Simulation summary

PBEsol predicts that BaLaPt4 (space group F-43m) has a density of states N(E) averaged over approximately EF ± 0.2 eV of 0.648 states/eV per atom, a modulus of rigidity (Hill average) of 57.77 GPa, an E_VRH of 153.6 GPa, an elastic stiffness c11 of 212.0 GPa, an elastic stiffness c12 of 118.7 GPa and an elastic stiffness c44 of 66.63 GPa.
HISS gives Ag2CdMg (space group P4/mmm) a density of states N(E) averaged over approximately EF ± 0.2 eV of 0.254 states/eV per atom.
PBEsol predicts that Al5Ru3Ti (space group Imm2) (P = 2.5 GPa) has a density of states N(E) averaged over approximately EF ± 0.2 eV of 0.433 states/eV per atom.
r2SCAN-L gives Co2CuNi2 (space group R3m) a density of states N(E) averaged over approximately EF ± 0.2 eV of 1.018 states/eV per atom, a spin polarisation near the Fermi level of -70.49 % and a largest local magnetic moment (spin contribution) of 1.712 μ_B.
WC predicts that Au4ScSn (space group F-43m) has a density of states N(E) averaged over approximately EF ± 0.2 eV of 0.496 states/eV per atom.
HISS predicts that PbSnV6 (space group Pm-3) (in the unit cell of V6AlSn) (remark: doubtful: the cells may be in different spin or electronic states, so their differences needn't come from the stated change) has a density of states N(E) averaged over approximately EF ± 0.2 eV of 0.598 states/eV per atom.
HSE06 gives LaOsRuSi2 (space group I-4m2) a density of states N(E) averaged over approximately EF ± 0.2 eV of 0.312 states/eV per atom, a modulus of rigidity (Hill average) of 91.09 GPa, an E_VRH of 223.4 GPa, an elastic stiffness c11 of 294.4 GPa, an elastic stiffness c12 of 116.6 GPa and an elastic stiffness c13 of 69.35 GPa.
HSE06 gives Ca3CuN2O (space group P4/mmm) ([001] axis strained uniaxially by +1%) a density of states N(E) averaged over approximately EF ± 0.2 eV of 0.385 states/eV per atom, a total energy per atom referenced to zero strain of 0.954 meV per atom and a uniaxial tensile stress (negative in compression) of 2.001 GPa.
MS-PBEl predicts that IrRhNi2Al4 (space group R-3m) has a density of states N(E) averaged over approximately EF ± 0.2 eV of 0.562 states/eV per atom.
HSE06 predicts that LaPd6Zr (space group P4/mmm) ([100] axis strained uniaxially by -0.75%) has a density of states N(E) averaged over approximately EF ± 0.2 eV of 0.160 states/eV per atom.
rev-vdW-DF2 predicts that α-CTa2 has a density of states N(E) averaged over approximately EF ± 0.2 eV of 0.238 states/eV per atom and an average Fermi velocity of 4.612 10⁵ m/s.
HSE06 gives beta-Cu3Ti a density of states N(E) averaged over approximately EF ± 0.2 eV of 0.510 states/eV per atom.
TM predicts that S2Se4TaW2 (space group P3m1) has a density of states N(E) averaged over approximately EF ± 0.2 eV of 0.307 states/eV per atom.
LDA predicts that antiperovskite InNSc3 has a density of states N(E) averaged over approximately EF ± 0.2 eV of 0.477 states/eV per atom.
r2SCAN+SOC predicts that Ga5LuNi (space group P4/mmm) (ε_biax = +1.5% in the (001) plane) has a density of states N(E) averaged over approximately EF ± 0.2 eV of 0.344 states/eV per atom, a total energy per atom referenced to zero strain of 3.827 meV per atom and an average in-plane stress (tensile positive) of 2.465 GPa.
HSE06 gives C2SeSnZr4 (space group P-6m2) a density of states N(E) averaged over approximately EF ± 0.2 eV of 0.310 states/eV per atom.